Calculations on CoPtNi in I4mm with WC yield an electronic density of states near the Fermi level (within about 0.4 eV) of 1.154 states/eV per atom, a spin polarization around the Fermi energy of -59.51 % and a maximum site-projected spin moment of 1.803 μB.
Calculations on the (10-10) surface of Na2ThF6 in P-62m (20.7 Å film) with PBEsol yield an ionization potential of 7.87 eV.
Calculations on the (010) surface of Li2AgCl3 in Immm (7.9 Å film) with revPBE yield an electron affinity χ of 2.44 eV.
With MACE-MPA-0 (machine-learned potential), we obtain for Hf6SrBaO12 in R3m a second-order elastic constant C44 of 6.58 GPa, an ω_max(Γ) of the simulation cell of 573.1 cm⁻¹, an energy of mixing ΔE_mix (reference states: BaHf3O6 and SrHf3O6, both in space group R3m) of 8.017 meV per atom and a ν_VRH of 0.403.
Calculations on the 4H-Ge (0001) surface (6.6 Å film, hydrogen-capped) with HSE06 yield a calculated Eg of 1.46 eV.
Calculations on Al-site Zn in AlTlF4 in I4/mcm (1 in 4) with SevenNet-l3i5 (machine-learned potential) yield an energy of substitution of 6.17 eV.
With HSE06@PBE, we obtain for AlGa3Sb2As2 in Pm a calculated Eg of 0.96 eV.
Calculations on the In3Mg (100) surface in I4/mmm (11.5 Å film) with r2SCAN yield a work function φ of 4.09 eV.